First-principles data

[r²SCAN on r²SCAN+rVV10 geometries] α-cristobalite SiO2(101) slab with single (Q3) silanols at a coverage of 4.9 nm⁻², surface O atom (bonded to Si, and to Al of the adsorbate; 0.3 Å below the adsorbate-free surface's top heavy atom) beside reacted Al(NEt2)3 (turned into C12H31AlN3 (with H from the slab, on O)), 0.61 nm⁻² coverage (remark: other products may be lower): net Bader charge of the oxygen atom in the ground state = -1.63 e, net Bader charge of the core-ionized oxygen atom, core-hole charge included = -0.90 e